DFT results

When LaRbGeO4 (Pnma, No. 62) is calculated with r2SCAN+rVV10, the formation energy per atom is -2.63 eV atom⁻¹. When Tc3CrTi2 (Cmmm, No. 65) is calculated with DFT (r2SCAN), the formation energy per atom is -0.35 eV atom⁻¹. When Ba2SrLa2Al2O9 (I4/mmm) is calculated with DFT (r2SCAN), the formation energy per atom is -3.31 eV atom⁻¹. When Zr4N (Cmce, No. 64) is calculated with DFT (r2SCAN), the formation energy per atom is -0.83 eV atom⁻¹.